Computed values

Calculations on NaPb3Te4 (space group Cmmm) with r2SCAN+rVV10 yield a net magnetic moment μ of 0.00 Bohr magnetons per atom. With r2SCAN+rVV10, we obtain for beta-MnO$_{2}$ (space group No. 136) a net magnetic moment μ of 0.00 Bohr magnetons per atom. With r2SCAN, we obtain for Sr$_{4}$ZrN$_{4}$ (space group No. 2) a net magnetic moment μ of 0.00 Bohr magnetons per atom. With rev-vdW-DF2, we obtain for rhombohedral Sb$_{2}$Se$_{3}$ a net magnetic moment μ of 0.00 Bohr magnetons per atom. Calculations on CaY3 (space group P-6m2) with r2SCAN+rVV10 (remark: the magnetic order is undecided) yield a net magnetic moment μ of 0.06 Bohr magnetons per atom. Calculations on BaSc$_{2}$S$_{4}$ (space group No. 62) with r2SCAN yield a net magnetic moment μ of 0.00 Bohr magnetons per atom. Calculations on MgMn₃NiO₈ (space group P6₃mc, No. 186) with r2SCAN+U yield a net magnetic moment μ of 0.00 Bohr magnetons per atom. With PBEsol, we obtain for Zr$_{2}$PbC MAX phase a net magnetic moment μ of 0.00 Bohr magnetons per atom.